First-principles data

Crystal & Space group & Theory & Average distance d$_{avg}$ from Gd to the 2 nearest atoms [angstrom] \\
\hline
LaGd$_5$PtMg$_2$ & Amm2 & GGA-PBEsol & 3.122 \\